crystal & space group & system & method & remark & result \\
\hline
HfO$_2$ in the tetragonal P42/nmc phase with 12.5% gadolinium and 12.5% niobium substitution on the cation sublattice & - & zero pressure, one Hf$_{24}$Gd$_4$Nb$_4$O$_{64}$ SQS & PBEsol & not checked against measurements; the tetragonal cell is distorted, and is tetragonal only on average & mean optical permittivity 5.28 \\
3C-SiC & - & interstitial copper atom, q = +1, n$_{def}$ = 1 × 10²⁰ cm⁻³, no scattering by free carriers & r2SCAN + T-matrix and Boltzmann transport & this method missed its lab check on dopants that give free carriers; the defect's scattering is probably a little low; may not be converged in the phonon mesh & lattice thermal conductivity at 300 K (free paths limited by boundaries to 20 nm) 30.5 W/(m K); lattice thermal conductivity at 300 K (free paths limited by boundaries to 100 nm) 67.7 W/(m K); lattice thermal conductivity at 300 K (free paths limited by boundaries to 1000 nm) 111 W/(m K) \\
amorphous gallium zinc oxide with an atomic Ga:Zn ratio of 1:1 & - & Ga atom (bonded to 4 O at 1.86 to 1.87 Å), quenched structure 2, no defects & r2SCAN with semicore states & such values missed their lab check; a learned potential made the glass & quadrupole coupling C_Q of ⁷¹Ga -9.1 MHz \\
F at an interstitial site in a-InGaZnO$_4$ & - & site of a threefold-coordinated fluoride anion at charge -1, F–Zn distances of 2.07, 2.10 and 2.11 Å, Fermi energy at the conduction band edge, with respect to ½F$_2$ & HISS & a learned potential made the glass; not checked against measurements; one site in one model; includes a lasting rearrangement of the glass & formation energy (charge -1) -3.96 eV \\
amorphous In-Ga-Zn-O (In:Ga:Zn = 1:3:2) & - & Ga atom (bonded to 4 O at 1.80 to 1.87 Å) (the higher in coupling of 2 such), quenched structure 7, no defects & r2SCAN with semicore states & such values missed their lab check; a learned potential made the glass & quadrupole coupling C_Q of ⁷¹Ga 18.9 MHz \\
amorphous gallium zinc oxide with an atomic Ga:Zn ratio of 2:1 & - & O atom (bonded to 1 Ga and 2 Zn; 3.36 Å from the defect) at interstitial H (charge -1; as a hydroxyl; nearest metals Zn at 2.6 Å, Zn at 2.6 Å, Zn at 2.6 Å, Zn at 2.7 Å and Zn at 2.7 Å) & r²SCAN & such values missed their lab check; a learned potential made the glass; metals trap two of the electrons, and in HSE06 such forms are almost never as stable as charge +1; includes a lasting rearrangement of the glass & quadrupole coupling C_Q of ¹⁷O 4.79 MHz; field-gradient asymmetry η 0.54 \\
the gas-phase reaction Rh(acnac)3 + H2 → RhH(acnac)2 + Hacnac & - & acnac: 4-methylamino-3-penten-2-onato & r2SCAN-D4//PBE0-D3(BJ) & not checked against measurements & reaction enthalpy at 298 K 74.3 kJ/mol \\
the reaction SiH3N(CH3)2* → N(CH3)2* + SiH3* on Si-terminated hexagonal MoSi2(10-11) & - & - & RPBE//rev-vdW-DF2 & not checked against measurements & reaction energy (each species adsorbed separately) -0.73 eV \\
clean Ru(0001) & - & reaction [C6H17N2Si]* + Ru(PhEt)(Et-chd) → [C6H17N2Si]Ru(PhEt)* + Et-chd (Ru(PhEt)(Et-chd) = (1-ethyl-1,4-cyclohexadiene)(ethylbenzene)ruthenium) at a full inhibitor layer of bis(dimethylamino)dimethylsilane (bound by SiMe2(NMe2)2 → SiC6H17N2* + ½ H2; 1.9 per nm²), surface cell area 1.57 nm², p = 10 Pa & transition-state theory on rev-vdW-DF2//r2SCAN+rVV10 & not checked against measurements; from a constrained structure, not a true saddle; with estimated vibrations & Arrhenius activation energy of the reaction from the adsorbed state (250 °C) 2.88 eV; log10 of the rate constant of the reaction from the adsorbed state in s⁻¹ (250 °C) -12.7; log10 of the reverse rate constant in s⁻¹ (250 °C) 1.8; log10 of the reaction probability per collision (250 °C) -26.3 \\
Al(C$_2$H$_5$)(acac) adsorbed on Al/Sc-terminated Al$_3$Sc(111) & - & acac: acetylacetonate & rev-vdW-DF2 & - & work function change on adsorption (one adsorbate per 2.03 nm²) -0.43 eV; highest harmonic wavenumber of the adsorbate 3063 cm-1 \\
the gas-phase reaction Ni(C2Me2)(CO)3 → Ni(C2Me2)(CO)2 + CO & - & C2Me2: 2-butyne & ωB97M-V//PBE0-D3(BJ) & this method missed its lab check & bond dissociation enthalpy at 298 K 31.1 kJ/mol; Gibbs energy of reaction at 298 K and 1 bar -8 kJ/mol; Gibbs energy of reaction at 500 K and 1 bar -35 kJ/mol; Gibbs energy of reaction at 700 K and 1 bar -62 kJ/mol \\
the reaction Mo(NH3)(CO)3* → Mo(CO)3* + NH3* on Mo/N-terminated β-Mo2N(001) & - & - & harmonic transition-state theory on RPBE//rev-vdW-DF2 & the program warned about an electronic state & log10 of the backward rate constant in s⁻¹ (300 °C, per site at unit coverages) 10.2 \\
magnesium oxide (MgO) & Fm$\bar{3}$m & under (110)[1$\bar{1}$0] shear, all other stress components relaxed & HSE06 on r2SCAN geometries & the same calculation in r2SCAN missed its lab check; in r2SCAN an instability sets in before the peak & ideal shear strength (estimated at r2SCAN's peak strain) 15.2 GPa \\
5-layer stack of WSe2 in AbA BcB CbC BcB AbA stacking & - & bottom-up stacking notation, uppercase anions & r2SCAN+rVV10 & not checked against measurements & mean electrostatic potential at layer 2's atoms minus layer 1's (from the bottom) -39.4 mV; electron transfer upward from layer 1 to layer 2 1.33 ×10¹² cm⁻²; mean electrostatic potential at layer 3's atoms minus layer 2's (from the bottom) -0.5 mV; electron transfer upward from layer 2 to layer 3 -0.02 ×10¹² cm⁻²; mean electrostatic potential at layer 4's atoms minus layer 3's (from the bottom) 0.5 mV; electron transfer upward from layer 3 to layer 4 0.02 ×10¹² cm⁻² \\
decomposition of surface-bound SiH$_3$SiH$_2$ to surface-bound SiH$_3$ and SiH$_2$ on silicon-terminated Mo$_3$Si(110) & - & - & RPBE//rev-vdW-DF2 & not checked against measurements; an adsorbate has partly split & reaction energy (each species adsorbed separately) -0.20 eV \\
BuSH adsorbed on Co(0001), with a full layer of H in fcc hollows & - & molecular adsorption, coverage 1.19 nm⁻² & rev-vdW-DF2 & not checked against measurements & adsorption energy (negative if bound) -0.53 eV \\
nickel silicide (Ni$_3$Si) & Pm$\bar{3}$m & H at a vacancy trap on the Si sublattice, H coordinated by 3 Ni & r²SCAN & - & shortest H-Ni distance 1.66 Å; distance of H from the nearest ideal Si site (a vacated one) 1.12 Å \\
free-standing (001) slab of polar orthorhombic (Pca21) Hf$_{0.5}$Zr$_{0.5}$O$_2$ with 6 cation layers & - & polar axis c, Hf and Zr in alternate planes, 1×2 cell, with 2 × (OH⁻ added on the positive face and H⁺ added on the negative face), doped with 1 Ge for Hf per 53 Å² cell, dopants in the middle layers & PBEsol on r2SCAN+rVV10 geometries & not checked against measurements; sensitive to the arrangement of H; its sign can depend on which middle layer the dopants took & change on doping in the vacuum-level step (polarization's positive face minus polarization's negative face) 0.44 eV \\
gas-phase reaction AlEt3(NMe3) → AlEt3 + NMe3 & - & - & PBE0-D3(BJ) & - & Al-N distance to the leaving ligand in the reactant 2.085 Å; total Wiberg-Mayer bond order to the leaving ligand 0.39; relaxed force constant of the bond that breaks 101 N/m; Bader charge on the leaving ligand in the reactant 0.01 e; electronic dissociation energy to unrelaxed fragments 154 kJ/mol \\
Ir(111) with 3.9 F per nm² on its terrace & - & etch step *IrF5 + *F → IrF6(g) (the Ir is an adatom, and takes F from the terrace), 1.02 nm² cell & r2SCAN+rVV10 & not checked against measurements & reaction energy (to the adsorbed product in its lowest form found) 0.40 eV \\
*SiH$_4$ → *SiH$_3$ + *H on NbSi$_2$(10$\bar{1}$2) (Si-terminated) & - & - & RPBE//rev-vdW-DF2 & not checked against measurements & reaction energy (each species adsorbed separately) -0.50 eV \\
gaseous Cu(N2)⁻ & - & singlet, anion of: (dinitrogen)copper & ωB97X-D3(BJ) & - & Cu-N distance (center to ligand) 4.945 Å \\
coherent epitaxial Re layer on clean c-TaN(100) & - & - & r2SCAN+rVV10 & this method missed its lab check on wetting; includes a change of the substrate itself; a form with a torn or sheared substrate is lower; a soft, vacancy-free slab, unlike the real crystal; the slab's layers can slide, which moves energies by 0.2 eV & energy per atom to add monolayer 3 from the unstrained bulk metal 0.01 eV \\
the Σ59 (553)[1-10] symmetric tilt grain boundary in rock-salt TaC & - & - & r²SCAN & not checked against measurements & work of separation to the crystal's plain, relaxed faces 5.32 J/m²; work of cleaving the perfect crystal on the boundary's planes 7.50 J/m² \\
amorphous TiO$_2$ with 4.1 OH/nm² & - & reaction [C5H7O2]* + HfCl4 → Cl* + [C5H7O2]HfCl3* at a full inhibitor layer of acetylacetone (enol) (bound by Hacac + OH* → C5H7O2* + H2O; 2.0 per nm²), supercell area of 1.46 nm² & r2SCAN+rVV10 & not checked against measurements; one patch of a glass that a learned potential made & reaction energy (from the separated reactants to the adsorbed products) -1.07 eV \\
Si(110), with one H on each top Si atom & - & reaction Si-H* + SiCl4 → Si-Cl* + SiHCl3, 1.25 nm² cell & HSE06-D3(BJ)//r2SCAN+rVV10 & r2SCAN+rVV10 missed its lab check on barriers & activation barrier (from the adsorbed state) 1.89 eV; transition-state energy (relative to the separated reactants) 1.47 eV \\
amorphous indium gallium oxide with an atomic In:Ga ratio of 2:1 & - & In atom (bonded to 6 O at 2.14 to 2.44 Å), quenched structure 2, no defects & r2SCAN with semicore states & such values missed their lab check, which had only other elements; a learned potential made the glass; the sign means little, as η is near 1 & quadrupole coupling C_Q of ¹¹⁵In 219 MHz \\
near-interface regular Al–O bond, a-Al$_2$O$_3$ on a-InGaZn$_4$O$_7$ & - & 2.9 Å into the amorphous Al2O3 from interface 1, total charge 0, reaction: Al-O + H2O → Al-OH + H-O & r2SCAN + transition-state theory with a kT/h prefactor & one path at one site in one model; the bonds that change differ from those named; more than one step, with one saddle converged; not checked against measurements & log10 of the zero-point-corrected forward rate per second (at 125 °C) -2.4; log10 of the zero-point-corrected forward rate per second (at 400 °C) 4.1; log10 of the zero-point-corrected reverse rate per second (at 125 °C) 2.9; log10 of the zero-point-corrected reverse rate per second (at 400 °C) 7.2 \\
polar orthorhombic (Pca2_1) ZrO$_2$, Al on 3.12% of cation sites, Ga on 3.12% of cation sites, compensating O vacancies on 1.56% of O sites & - & zero stress, single Zr$_{30}$AlGaO$_{63}$ SQS cell, homogeneous polarization switching with polar and spacer layers interchanged & r2SCAN+rVV10 & not checked against measurements & switching barrier 27.0 meV per formula unit; energy of the reversed state relative to the start, with the dopants left in place 24.6 meV per formula unit; spontaneous polarization (half the charge switched along c) 40.4 μC/cm² \\
single gas-phase pair of neutral Ca and Hf atoms & - & b = 0 trajectory on the lowest electronic state found, as a function of relative translational energy & scalar-relativistic PBE0 & not checked against measurements & distance of closest approach (at 300 eV) 0.838 Å; distance of closest approach (at 1000 eV) 0.605 Å; distance of closest approach (at 3000 eV) 0.4312 Å \\
the reaction CC(O)O* → CO2* + C* on Mo(110) & - & - & optB88-vdW//rev-vdW-DF2 & the same calculation in rev-vdW-DF2 missed its lab check & activation barrier from the adsorbed reactant 1.01 eV \\
gas-phase negative ion formation via e⁻ + NiPr → (CH$_3$)$_2$CN⁻ + H & - & parent molecule: isopropylnitrene & PBE0-D3(BJ)//ωB97X-D3(BJ) & not checked against measurements & thermochemical threshold energy at 0 K 0.82 eV \\